Calculated properties

1. BaAl2ZrSe6 (barium aluminum zirconium selenide) [I-42m]: SevenNet-0 (machine-learned potential) ΔEf -1.01 eV/atom
2. Al4P2AsSb [Pmm2]: SCAN (remark: doubtful: it includes the strain energy of another functional's geometry) ΔEf -0.53 eV/atom
3. Rb2Nb4V2O13 [C2/m]: PBE+U ΔEf -2.80 eV/atom
4. Sr3Hf2TaO9 (strontium hafnium tantalum oxide) [P4/mmm]: DFT-PBEsol ΔEf -3.30 eV/atom